First-principles data

- SnPb₃Se₄ (Cmmm), -1.5% biaxial strain in the (001) plane: GGA-PBE a-axis length 8.600 Å, cell length b 12.15 Å, unit-cell edge length c 4.411 Å, crystal density 7.613 g/cc, nearest-neighbor distance averaged over all atoms 3.028 Å, shortest center-to-vertex distance in the Se coordination polyhedron 3.002 Å